First-principles data

* trigonal HfSSe (P3m1), 2D sheet, 1 ML: PBE+D3(BJ) ionization energy 5.73 eV
* monoclinic GeO8SiSn2 (P2/m), neutral tin antisite on the silicon site, 48-site supercell, all Δμ = 0 relative to the elemental phases: PBEsol (remark: doubtful) defect formation enthalpy ΔH_f 2.71 eV